formula & space group & case & functional & remark & result \\
\hline
bare Mo(110) & - & reaction [O]* + MoO2Cl2 → Cl* + [O]MoO2Cl* at a full inhibitor layer of CF3COOH (bound by CF3COOH → C2OF3* + O* + ½ H2; 3.9 per nm²), 1.54 nm² cell & r2SCAN+rVV10 & not checked against measurements & reaction energy with the products still adsorbed, referenced to the separated reactants -0.68 eV; overall reaction energy, separated reactants to separated products 3.56 eV \\
the gas-phase silylation ZnCl2 + SiH4 → Zn(SiH3)Cl + HCl & - & - & r2SCAN-D4//ωB97X-D3(BJ) & not checked against measurements & 298 K reaction enthalpy 81.4 kJ mol⁻¹ \\
interstitial O$_{2}$ molecule in amorphous In-Ga-Zn oxide (In:Ga:Zn = 1:4:1) & - & in the configuration beside a void that for defect charge 0 is triplet-state O$_{2}$, one oxygen atom having a 2.44 Å bond to zinc and the other no bond to a metal & r2SCAN meta-GGA & a learned potential made the glass; not checked against measurements, and a related check on crystals missed; one site in one model & correlation energy U including structural relaxation -0.45 eV \\
substitutional F impurity at a lattice site 4.6 Å beneath the (110) surface of Nb & - & fluorine relaxes away from the ideal site & RPBE on rescaled rev-vdW-DF2 geometries & the same calculation in rev-vdW-DF2 missed its lab check on pure metals & F_Nb defect formation energy with chemical potentials fixed by gas-phase HF minus ½ H$_{2}$ for F and the elemental solid for Nb 2.17 eV \\
intermetallic TiAl & P4/mmm & free-standing (111) nanofilm (thickness 0.92 nm), indices of the four-atom cell, 4 atomic layers, 300 K, current along [1-10], by projection on atomic spheres & r2SCAN meta-GGA & magnetic here, unlike the bulk, perhaps spuriously; functionals differ widely on its moments & layer-resolved ballistic conductance fraction (layer 1 from the top, mixed Al–Ti plane) 23.7 %; layer-resolved ballistic conductance fraction (layer 2 from the top, mixed Al–Ti plane) 26.3 % \\
substitutional N on the O site in amorphous In-Ga-O (In:Ga = 2:1) & - & average of 3 substituted O sites with 1 In and 2 Ga neighbors & HSE06 hybrid DFT & a learned potential made the glass; not checked against measurements, and a related check on crystals missed; a single hole may be bound too weakly & donor level (0/+) below E$_{c}$ 0.14 eV; acceptor level (-/0) below E$_{c}$ 0.68 eV; donor level (0/+) above E$_{v}$ 2.26 eV; acceptor level (-/0) above E$_{v}$ 1.72 eV \\
isolated neutral Al–Re atom pair & - & lowest potential curve found, separated-atom asymptote set to zero & scalar-relativistic Hartree-Fock & not checked against measurements; lacks spin-orbit coupling, which matters here & pair potential V(r) at r = 1.5 Å 15.42 eV; pair potential V(r) at r = 1.6 Å 10.43 eV; pair potential V(r) at r = 1.8 Å 4.689 eV; pair potential V(r) at r = 2 Å 1.980 eV; pair potential V(r) at r = 2.2 Å 0.807 eV \\
Lu-doped wurtzite Al$_{0.67}$Sc$_{0.33}$N with Lu on 8.33% of cation sites & - & cell relaxed to zero stress, single Al$_{28}$Sc$_{16}$Lu$_{4}$N$_{48}$ SQS, all units switched together via the layered hexagonal phase & DFT (PBEsol) & not checked against measurements & ferroelectric switching barrier 45.5 meV per formula unit; ΔE between final and initial polarization states, E$_{final}$ − E$_{initial}$, with dopants kept on their original sites 2.9 meV per formula unit; ½ΔP on switching, c-axis component 99.1 μC/cm2 \\
single Ag-for-Co substitution 3.8 Å under the terminating Si plane of CoSi$_{2}$(111) & - & - & r2SCAN+rVV10 on rescaled rev-vdW-DF2 geometries & the same calculation in rev-vdW-DF2 missed its lab check on pure metals; the thin clean slab is slightly more stable with its upper planes slid & ΔE for host + Ag(s) → host with Ag replacing one Co + Co(s, ferromagnetic) 2.81 eV \\
hafnium oxide (HfO$_{2}$) & Pca2$_{1}$ & Hf vacancy (V$_\text{Hf}$), N↑ − N↓ equivalent to 1 μB at q = -1 and 0 μB at q = -2 & r2SCAN meta-GGA & such values missed their lab check & relaxation energy in charge state -1, from the equilibrium geometry of charge state -2 0.93 eV; HR factor, q = -1, starting at the q = -2 geometry 23; effective phonon frequency ħΩ for charge state -1 in the -1/-2 configuration coordinate diagram 32 meV; relaxation energy in charge state -2, from the equilibrium geometry of charge state -1 1.46 eV; HR factor, q = -2, starting at the q = -1 geometry 36; effective phonon frequency ħΩ for charge state -2 in the -1/-2 configuration coordinate diagram 36 meV \\
Th at the Ir(111)‖3C-SiC(111) coincidence interface, SiC being Si-terminated & - & Γ = 1/0.77 atoms/nm², 4:3 interface supercell, twisted by 30°, SiC lattice strained 1.9% and 1.9% & RPBE & the same calculation in r2SCAN missed its lab check; an idealized interface, with no sites tried inside the SiC; the conductor would break within itself first; includes a transfer of charge that parted faces wouldn't have & change in Griffith work of interfacial separation per solute atom (Rice-Wang, negative if embrittling), solute on the SiC fracture surface 0.34 eV \\
low-density amorphous structure of InGaZnO$_{4}$ at 4.75 grams per cubic centimetre & - & In atom (bonded to 5 O; 2.84 Å from the defect) at an O vacancy (charge +2; the missing O was bonded to 2 In and 1 Ga; nearest metals Ga at 2.0 Å, In at 2.4 Å, Zn at 2.8 Å, Ga at 2.8 Å and In at 2.8 Å) & LAK on r2SCAN geometries & such values missed their lab check, which had only other elements; a learned potential made the glass; includes a lasting rearrangement of the glass & C_Q(¹¹⁵In) 357 MHz \\
scandium-doped wurtzite AlN (33.3% of cation sites) with dopants filling consecutive basal planes in turn & - & relaxed lattice, Al$_{32}$Sc$_{16}$N$_{48}$ simulation cell & r2SCAN meta-GGA & - & unit-cell parameter a 3.235 angstrom; c 5.149 angstrom \\
rutile TiO$_{2}$ with 1 Ti replaced by Ga and 1 by Ta in a supercell of 8 formula units & - & lowest-energy arrangement identified, zero stress, space group Cm (No. 8), axes of the ideal rutile cell with a ≤ b & PBEsol on r2SCAN+rVV10 geometries & this method missed its lab check & aa component of the electronic dielectric tensor 6.61; high-frequency dielectric constant along b 6.61; cc component of the high-frequency dielectric tensor ε$_{∞}$ 7.67 \\
bond scission of adsorbed BH$_{2}$Cl that gives BH$_{2}$* and Cl* on tungsten (110) & - & - & r2SCAN+rVV10//rev-vdW-DF2 & not checked against measurements & reaction energy with each species adsorbed separately -0.99 eV \\
non-crystalline Ga-Zn oxide of metal composition Ga:Zn = 5:1 & - & O atom (of a hydroxyl; neighbours Ga at 1.92 Å (which has 4 O), Ga at 2.17 Å (4 O); H at 0.974 Å; 0.97 Å from the defect) at interstitial H (charge -1; as a hydroxyl; nearest metals Ga at 2.3 Å, Zn at 2.4 Å, Ga at 2.5 Å, Ga at 2.6 Å and Ga at 2.7 Å) & HSE06 on r2SCAN geometries & such values missed their lab check; a learned potential made the glass; metals trap two of the electrons, and in HSE06 such forms are almost never as stable as charge +1; includes a lasting rearrangement of the glass; the sign means little, as η is near 1 & C_Q (e²qQ/h) of ¹⁷O 6.30 MHz; EFG asymmetry parameter η 0.97 \\